First-principles data

[r2SCAN] rhombohedral BiRhO3 [R3c]: density = 9.65 g/cm³, energy above competing phases = 37 meV/atom, cohesive energy = 4.31 eV/atom
[r2SCAN] C40 TaSi2 [P6422], (0001) surface: surface energy = 2.51 J/m2